Simulation summary

compound  symmetry  theory  formation energy per atom [eV per atom]
InCrTaO6  P42nm, #102  r2SCAN+U  -2.42
ScNb5C6  C2/m, #12  r²SCAN  -0.71
Sc7Hf2  P-31m, #162  r²SCAN  0.09
Ir3Ga2S2  R-3m, #166  r²SCAN  -0.34
SrMg5Si3  Cmcm  r²SCAN  -0.23
KBaUCl6  P-31c, #163  r2SCAN+U  -2.44
La4Y3ScTe8  R-3m, #166  r2SCAN+rVV10  -1.66
Pd3CuAg2  P-3m1, #164  r²SCAN  -0.07
La3SnC  P-1, #2  r²SCAN  -0.55
TaMnRhGa  F-43m, #216  r²SCAN  -0.39
C3H8CoN2O6  P212121, #19  r2SCAN+U+rVV10  -0.78
RbCdIrCl6  P312  r2SCAN+rVV10  -1.33
CsKPo2  P-6m2  r2SCAN+rVV10  -0.86
KLiSnBr6  P-31c, #163  r2SCAN+rVV10  -1.24
La2IrAu  R-3m  r²SCAN  -0.86
LiCu2BP2O8(OH)2  C2/c, #15  r2SCAN+U  -1.97
Y2Mg3Cu4  C2/m  r²SCAN  -0.14
AgZn2Al6  C2/c, #15  r²SCAN  0.11
Fe2PdSe4  C2/m, #12  r²SCAN  -0.32
Nb6IrSn  Pm-3, #200  r²SCAN  -0.31
TaPt  Pmma, #51  r²SCAN  -0.67
BiIn2Te3  Immm, #71  r2SCAN+rVV10  -0.31
Zr3Ni2  P4/mbm, #127  r²SCAN  -0.31
C6H8F5NS  P-1  r2SCAN+rVV10  -0.65
W3Cr2  P4/mmm, #123  r²SCAN  0.14
Sr2Pd4CuP3  P-4m2, #115  r²SCAN  -0.78
LaMn4Ga8  I4/mmm  r²SCAN  -0.30
NbRh4Ga5  P4/mmm  r²SCAN  -0.64
Tl2Y2ZrSe6  C2/m, #12  r2SCAN+rVV10  -1.58
CuCrTe4  P2/m, #10  r2SCAN+rVV10  -0.21
Sc5Sb3N  P63/mcm  r²SCAN  -1.23
MnFe2GaN  C2/m, #12  r²SCAN  -0.20